DFT results

| crystal | system | theory | remark | binding energy E$_b$ of the iridium 4f7/2 level with respect to the Fermi energy after calibration to one experimental line [eV] | Ir 4f7/2 CLS relative to the substrate component [eV] | Ir 4f7/2 initial-state shift vs. the substrate line [eV] | Ir 4f7/2 core-level shift from the substrate line (final-state part only) [eV] |
|---|---|---|---|---|---|---|---|
| O-covered Ir(111) (0.25 ML, fcc sites, 2×2) | surface Ir atom (bonded to 9 Ir, and to Cl of the adsorbate; 1.2 Å below the adsorbate-free surface's top heavy atom; one of 2 alike) beside intact adsorbed SiHCl3, coverage 0.98 × 10¹⁴ cm⁻² | r2SCAN ΔSCF on r2SCAN+rVV10 geometries | its lab check passed, but had no case like this; partly dissociated, with a bond stretched by over 18%; at best metastable, as a reacted form is lower | 60.48 | -0.33 | -0.40 | 0.07 |